DFT results

GaLiSTe (space group I2<sub>1</sub>2<sub>1</sub>2<sub>1</sub>); PET-OMAD-S (machine-learned potential); B<sub>0</sub>: 35 GPa
PdKCsO<sub>2</sub> (space group C2/m); TASK (remark: doubtful); harmonic mean of the directional hole effective masses: 1.891 m₀